Simulation summary

* Ag6TeO6 in R-3: PBEsol lowest zone-centre optic mode frequency (negative when imaginary) 50.98 cm^-1
* rhombohedral LiSnAs in R-3m, Ge_As, dopant: Ge, 12.5%: r²SCAN unit cell dimension a 4.190 Å, lattice constant c 26.12 Å, mean dopant-site bond length (CN = 7) 2.670 Å, ΔV/V (per-atom volumes) -0.757 %
* trigonal SrPt2Si in P3212, La_Sr, 1 in every 9 substituted: HSE06 density of states N(E) averaged over approximately E_F ± 0.4 eV 0.316 states/eV per atom
* rhombohedral NaZrS2 in R-3m, (11-20)-oriented surface, d_slab = 3.6 Å: LDA (remark: doubtful: it includes the strain energy of another functional's geometry) surface energy γ 0.87 J m⁻²
* monoclinic Li4NbFe3O12 in P2, Li_Fe (q = 0) (site 3 of 3), 40-atom supercell: r²SCAN (remark: not the ground state) cell spin magnetic moment 15 Bohr magnetons, highest spin magnetic moment among all atomic sites 2.386 Bohr magnetons
* triclinic LiC2HO2 in P-1, (010)-oriented surface, d_slab = 14.1 Å: PBEsol E_vac − E_VBM 6.31 eV
* monoclinic hafnium molybdate in C2/c: HSE06 theoretical widest gap in the density of states around E_F 4.372 eV, theoretical ε(lowest unoccupied) − ε(highest occupied) 4.372 eV
* monoclinic Y3BiMo4N12 in C2: r²SCAN V/N 15.1 A^3/atom
* monoclinic ordered K0.5Na0.5NbS3 in Cm: PBEsol ΔH_f -1.02 eV/atom
* HfZr2C3 in P-3m1, (10-10) surface, 8.5 Å film: PBEsol density of states N(E) averaged over approximately E_F ± 0.2 eV 0.587 states/eV per atom
* Mn3GaN in R-3m, C substituting for N, 1 in 7: HSE06 cell spin magnetic moment 66.73 Bohr magnetons, highest spin magnetic moment among all atomic sites 3.018 Bohr magnetons
* K2Li2SnTe4 in Fmm2, (110) surface, 8.6 Å film: HSE06 theoretical direct gap E_g,dir 2.240 eV
* orthorhombic CaMg5Ga2 in Immm, Ge_Ga, 1 in every 6 substituted: MS-B86bl (remark: doubtful: it includes the strain energy of another functional's geometry) energy of substitution -0.27 eV
* ScAl2Si2 in P-3m1, (0001) surface, 12.3 Å film: SCAN+rVV10 (remark: doubtful) density of states N(E) averaged over approximately E_F ± 0.2 eV 0.410 states/eV per atom
* trigonal Pt2InS3 in P-3m1: rSCAN (remark: doubtful: it includes the strain energy of another functional's geometry) ΔH_f -0.53 eV/atom
* ScNiGe in Pnma, (010) surface, 4.0 Å film: LDA density of states N(E) averaged over approximately E_F ± 0.2 eV 0.485 states/eV per atom
* tetragonal ordered Hf2.5Zr0.5Co2 in P4/mmm, (110)-oriented surface, d_slab = 8.9 Å: r²SCAN net spin moment 0.22 μB per atom
* rhombohedral AgP2BiSe6 in R-3, sheet, layer count 2: HSE06@PBE E_vac − E_VBM 6.06 eV
* triclinic ordered In0.5Al0.5Se in P-1, (100)-oriented surface, d_slab = 9.9 Å: HSE06 E_vac − E_VBM 5.18 eV
* SnTi₃ in Pm-3m, substitutional K impurity at the Ti site, 1 in 24: BEEF-vdW (remark: doubtful: it includes the strain energy of another functional's geometry) energy of substitution 3.63 eV
* monoclinic Zn3AsCl3 in Pm: HSE06 theoretical widest gap in the density of states around E_F 2.120 eV, theoretical ε(lowest unoccupied) − ε(highest occupied) 2.120 eV
* cubic RuCu3Al8 in Pm-3m, Li_Cu, 1 in every 6 substituted: HSE06 density of states N(E) averaged over approximately E_F ± 0.4 eV 0.347 states/eV per atom
* tetragonal ZrIr2 in I41/amd, (001)-oriented surface, d_slab = 12.3 Å: r²SCAN+SOC work function Φ 4.64 eV
* rhombohedral Pt4Ni3 in R3: r²SCAN unit cell dimension a 7.075 Å, lattice constant c 6.580 Å